Computed values

| Crystal | Case | Functional | Remark | Result |
|---|---|---|---|---|
| Al(CH3)2Cp adsorbed on Al-terminated θ-CuAl2(001) | - | rev-vdW-DF2 | this method missed its lab check | formation energy (against Al(CH3)2Cp(g)) -1.01 eV; formation energy (against Al(s), CH4(g) and H2(g)) 6.04 eV |
| Ru(CH3C(CH)C(CH2)CH3) adsorbed on Ru/Si-terminated CsCl-type RuSi(110) | - | optB88-vdW//rev-vdW-DF2 | the same calculation in rev-vdW-DF2 missed its lab check | formation energy (against Ru(s), CH4(g) and H2(g)) 5.83 eV |
| F_O in amorphous In-Zn oxide (In:Zn = 1:3) | former O site (4 × Zn, originally 1.92, 1.96, 1.99, 2.02 Å), E_F at CB edge, vs. 1/2 F₂ and 1/2 O₂ | HISS | a learned potential made the glass; not checked against measurements; one site in one model; includes a lasting rearrangement of the glass | formation energy (charge +1) -1.41 eV; formation energy (charge -1) 0.98 eV |
| Ni(111) with adsorbed CH₂CHC | - | rev-vdW-DF2 | this method missed its lab check | formation energy (against CH4(g) and H2(g)) 3.11 eV |
| CCHCCHCHCC adsorbed on Ru(10-11) | - | r2SCAN+rVV10//rev-vdW-DF2 | the same calculation in rev-vdW-DF2 missed its lab check | formation energy (against CH4(g) and H2(g)) 6.84 eV |
| CCC on the Si-terminated (111) surface of C54-phase TiSi₂ | - | RPBE//rev-vdW-DF2 | the same calculation in rev-vdW-DF2 missed its lab check; the surface itself rearranges | formation energy (against CH4(g) and H2(g)) 6.10 eV |
| Mo((CH3)3CNH)((CH3)3CN)(NH) adsorbed on Mo/N-terminated β-Mo2N(001) | - | optB88-vdW//rev-vdW-DF2 | the same calculation in rev-vdW-DF2 missed its lab check | formation energy (against Mo(s), CH4(g), NH3(g) and H2(g)) 2.22 eV |
| F_O in amorphous In-Ga oxide (In:Ga = 1:5) | O site, originally CN = 3 with r(O–Ga) = 1.87, 1.89 Å and r(O–In) = 2.13 Å, E_C − E_F = 0, w.r.t. ½F₂ and ½O₂ | hybrid DFT (HSE06) | a learned potential made the glass; not checked against measurements; one site in one model | formation energy (charge +1) -0.26 eV; formation energy (charge -1) 0.68 eV |
| Al(EtCp)(CH3) adsorbed on Al/Co-terminated CoAl(110) | - | rev-vdW-DF2 | this method missed its lab check | formation energy (against Al(s), CH4(g) and H2(g)) 4.64 eV |
| AlH(N(CH₃)₃)/Mo(110) | - | RPBE//rev-vdW-DF2 | the same calculation in rev-vdW-DF2 missed its lab check | formation energy (against Al(s), CH4(g), NH3(g) and H2(g)) 1.58 eV |
| F_O in a-InGaZnO₄ (cooling rate 3 K/ps) | Fermi level at E_c, reference states 1/2 F₂ and 1/2 O₂, first shell of the O site before defect formation: Ga 1.85 Å, Zn 1.97 Å, Zn 2.14 Å, In 2.21 Å | DFT (r2SCAN) | a learned potential made the glass; not checked against measurements; one site in one model; includes a lasting rearrangement of the glass | formation energy (charge -1) 1.36 eV |
| Cu(111) with adsorbed SiICH₃ | - | rev-vdW-DF2 | this method missed its lab check; some starts fell apart, so it may be short-lived | formation energy (against CH4(g), SiH4(g), HI(g) and H2(g)) 0.72 eV |
| chlorine incorporated in place of oxygen in an amorphous oxide of In, Ga and Zn in the atomic ratio 1:3:6 | site average, E_F at the conduction-band edge, referenced to ½Cl₂ and ½O₂ | HISS | a learned potential made the glass; not checked against measurements | formation energy (charge +1) 2.23 eV |
| Cl_O in amorphous In-Ga oxide (In:Ga = 2:1) | O site, originally CN = 3 with r(O–Ga) = 1.85, 1.87 Å and r(O–In) = 2.30 Å, E_C − E_F = 0, w.r.t. ½Cl₂ and ½O₂ | HISS | a learned potential made the glass; not checked against measurements; one site in one model; may include the glass's own relaxation | formation energy (charge +1) 1.69 eV |
| Rh self-adatom on fcc Rh(331) | bulk-truncated surface, enlarged supercell with 180 sites | RPBE | not checked against measurements | formation energy (against the bulk) 0.50 eV |
| Ir(111) with adsorbed CH₂CH₂CH₂C | - | rev-vdW-DF2 | this method missed its lab check | formation energy (against CH4(g) and H2(g)) 2.20 eV |
| N on O's site in amorphous In-Ga-Zn oxide (In:Ga:Zn = 2:2:1) | at an O site originally bonded to In at 2.12 Å, Zn at 2.13 Å, In at 2.19 Å, In at 2.25 Å, Fermi level at the conduction band minimum, against ½N2 and ½O2 | hybrid DFT (HSE06) | a learned potential made the glass; not checked against measurements, and a related check on crystals missed; one site in one model | formation energy (charge +1) 5.21 eV; formation energy (charge -1) 3.56 eV |
| interstitial fluorine in amorphous indium gallium zinc oxide (In:Ga:Zn = 5:1:3) | site where it relaxes to a fluoride ion in the -1 charge state, d(F–Zn) = 2.00 Å, d(F–In) = 2.24, 2.57 Å, E_F = E_C, μ_F = ½E(F₂) | HSE06 (relaxed in HSE06) | a learned potential made the glass; not checked against measurements; one site in one model | formation energy (charge -1) -2.47 eV |
| O vacancy near the amorphous HfO₂/amorphous InGa₃Zn₂O₈ interface | 4.1 Å deep in a-InGa₃Zn₂O₈ from interface 1, bonded to 1 Ga and 2 In, for E_F at the valence band edge of a-InGa₃Zn₂O₈ and O₂ molecules as the reservoir | DFT (r2SCAN) | one site in one model; a nearby site is lower; a lower structure may be missing; not checked against measurements | formation energy (charge +2) 0.12 eV |
| B2 on Si-terminated tetragonal MoSi₂(112) | - | optB88-vdW//rev-vdW-DF2 | the same calculation in rev-vdW-DF2 missed its lab check | formation energy (against BH3(g) and H2(g)) -0.91 eV |
| SiHF₂ adsorbed at the (011) face of PtSi with Si termination (axis convention b < a < c) | - | r2SCAN+rVV10//rev-vdW-DF2 | the same calculation in rev-vdW-DF2 missed its lab check | formation energy (against HF(g), SiH4(g) and H2(g)) -3.58 eV |
| Al(CH₃CH(CH₂)CH₃)3Cl adsorbed on the Al-terminated Al₃Ta(110) surface | - | optB88-vdW//rev-vdW-DF2 | the same calculation in rev-vdW-DF2 missed its lab check | formation energy (against Al(s), CH4(g), HCl(g) and H2(g)) 4.32 eV |
| CH₃NC on the Co/Si-terminated (100) surface of CoSi | - | optB88-vdW//rev-vdW-DF2 | the same calculation in rev-vdW-DF2 missed its lab check | formation energy (against CH4(g), NH3(g) and H2(g)) 2.23 eV |
| AlH(iPr-amd) adsorbed on Co(0001) | iPr-amd: N,N'-diisopropylacetamidinate | r2SCAN+rVV10//rev-vdW-DF2 | the same calculation in rev-vdW-DF2 missed its lab check; some starts fell apart, so it may be short-lived | formation energy (against Al(s), CH4(g), NH3(g) and H2(g)) 5.62 eV |
| H interstitial (H_i) near the interface, o-Hf₀.₅Zr₀.₅O₂(100) on a-SiO₂ | 4.1 Å into the orthorhombic Hf0.5Zr0.5O2 from interface 2, bonded to 1 O at charge +1, bonded to 1 Hf + 2 Zr at charge -1, Fermi level at the VBM of orthorhombic Hf0.5Zr0.5O2, against H2 molecules | hybrid DFT (HSE06) | one site in one model; its depth differs with its charge; not checked against measurements | formation energy (charge +1) -3.27 eV |
| Ti(CH3CH(CH3)O)N adsorbed on N/Ti-terminated TiN(100) | - | rev-vdW-DF2 | this method missed its lab check | formation energy (against Ti(s), CH4(g), H2O(g), NH3(g) and H2(g)) 0.72 eV |
| CH₃C(CH₃)CH₃ adsorbed on the Al-terminated RuAl(100) surface | - | RPBE//rev-vdW-DF2 | the same calculation in rev-vdW-DF2 missed its lab check | formation energy (against CH4(g) and H2(g)) 3.08 eV |
| interstitial oxygen in amorphous indium gallium zinc oxide (In:Ga:Zn = 1:1:2) | at a site where it rests at charge 0 as a peroxide ion, with O bonded to Ga at 1.89 Å, Ga at 1.97 Å, and O bonded to Zn at 2.10 Å, In at 2.14 Å, Fermi level at the conduction band minimum, against ½O2 | HSE06 (relaxed in HSE06) | a learned potential made the glass; not checked against measurements, and a related check on crystals missed; one site in one model | formation energy (charge 0) 1.05 eV; formation energy (charge -1) 0.28 eV |
| F_i in a-In-Zn-O (In:Zn = 1:2) | site of a twofold-coordinated fluoride anion at charge -1, F–In distances of 2.16 and 2.23 Å, Fermi energy at the conduction band edge, with respect to ½F₂ | HISS | a learned potential made the glass; not checked against measurements; one site in one model | formation energy (charge -1) -3.77 eV |
| SiI₂CH₂CHCH₂ on the Ni/Si-terminated (111) surface of NiSi | - | rev-vdW-DF2 | this method missed its lab check | formation energy (against CH4(g), SiH4(g), HI(g) and H2(g)) -1.21 eV |
| SiCH3 adsorbed on Si-terminated ZrSi2(021) (axes c < a < b) | - | rev-vdW-DF2 | this method missed its lab check | formation energy (against CH4(g), SiH4(g) and H2(g)) -0.60 eV |
| N_O in amorphous In-Zn oxide (In:Zn = 2:1) | n-type limit (E_F at the CBM), chemical potentials set by ½N₂ and ½O₂, original first shell of the O site: Zn at 1.98 Å, In at 2.12, 2.12 and 2.59 Å | DD-PBE0 | a learned potential made the glass; not checked against measurements, and a related check on crystals missed; a single hole may be bound too weakly; one site in one model | formation energy (charge 0) 4.87 eV |